Calculated properties

- alpha-GaN, vacancy-sulfur pair (V_Ga–S_N), charge 0, spin 1, about C1 symmetry, nucleus: Ga with 4 N at 1.92 to 1.95 Å, 1.93 Å from the atom with the most spin: hybrid DFT (HSE06) (remark: the isotropic part lacks core polarization) ⁶⁹Ga principal hyperfine coupling constant (smallest in magnitude) -49.9 MHz, ⁶⁹Ga principal hyperfine coupling constant (second largest in magnitude) -51.0 MHz, ⁶⁹Ga principal hyperfine coupling constant (largest in magnitude) -51.8 MHz
- zinc-blende GaP (space group F-43m), Mn on Ga's site, charge 0, spin 2, about C3v symmetry, nucleus: Ga with 4 P at 2.33 to 2.36 Å, 3.9 Å from the atom with the most spin, mean of 6 alike: hybrid DFT (HSE06) (remark: the isotropic part lacks core polarization) ⁶⁹Ga principal hyperfine coupling constant (smallest in magnitude) 15.7 MHz, ⁶⁹Ga principal hyperfine coupling constant (second largest in magnitude) 16.0 MHz, ⁶⁹Ga principal hyperfine coupling constant (largest in magnitude) 18.5 MHz